BaRuIrGe2 (space group I-4m2), neutral Ge vacancy, 25-atom cell, from the pure elements
functional: DFT (PBEsol)
formation energy: 3.9 eV